{"compound": "Ba3Zn2In9", "space_group": "Immm, #71", "method": "r²SCAN", "nearest-neighbour bond length d(Zn–In) [Å]": 2.83, "nearest-neighbour spacing d(In–In) [Å]": 2.98, "nearest-neighbour bond length d(Ba–Zn) [Å]": 3.52, "nearest-neighbour bond length d(Ba–In) [Å]": 3.55}
{"compound": "PbO2", "space_group": "P21/m, #11", "method": "r2SCAN+rVV10", "nearest-neighbour spacing d(O–O) [Å]": 1.21, "nearest-neighbour bond length d(Pb–O) [Å]": 2.18}
{"compound": "Sc3ZnIn3", "space_group": "C2/m", "method": "r²SCAN", "nearest-neighbour bond length d(Sc–Zn) [Å]": 2.87, "nearest-neighbour bond length d(Zn–In) [Å]": 2.89, "nearest-neighbour bond length d(Sc–In) [Å]": 2.97}
{"compound": "CsTaS3", "space_group": "P63mc", "method": "r2SCAN+rVV10", "nearest-neighbour bond length d(Ta–S) [Å]": 2.32, "nearest-neighbour bond length d(Cs–S) [Å]": 3.64}
{"compound": "Ni2TiIn", "space_group": "P4/mmm", "method": "r²SCAN", "nearest-neighbour bond length d(Ni–Ti) [Å]": 2.53, "nearest-neighbour bond length d(Ni–In) [Å]": 2.79}
{"compound": "TiCrCo", "space_group": "Amm2", "method": "r²SCAN", "nearest-neighbour spacing d(Co–Co) [Å]": 2.32, "nearest-neighbour spacing d(Cr–Cr) [Å]": 2.33, "nearest-neighbour bond length d(Cr–Co) [Å]": 2.34, "nearest-neighbour bond length d(Ti–Co) [Å]": 2.74, "nearest-neighbour bond length d(Ti–Cr) [Å]": 2.76}
{"compound": "Ti2Ni3Cu3", "space_group": "R32, #155", "method": "r²SCAN", "nearest-neighbour bond length d(Ni–Cu) [Å]": 2.34, "nearest-neighbour bond length d(Ti–Ni) [Å]": 2.52}
{"compound": "RbNa2VS4", "space_group": "I-42m", "method": "r2SCAN+rVV10", "nearest-neighbour bond length d(V–S) [Å]": 2.15, "nearest-neighbour bond length d(Na–S) [Å]": 2.75, "nearest-neighbour bond length d(Rb–S) [Å]": 3.45}